Simulation summary

1. MgF2 (magnesium difluoride) in P42/mnm, rutile structure, shear on the (010) plane in the [001] direction, remaining stresses relaxed to zero: r²SCAN d(Mg–F) of the most stretched bond at shear strain γ = 37.1% 2.115 Å, d(Mg–F) of the most stretched bond at shear strain γ = 38.5% 2.126 Å, d(Mg–F) of the most stretched bond at shear strain γ = 40.2% 2.151 Å, d(Mg–F) of the most stretched bond at shear strain γ = 42% 2.197 Å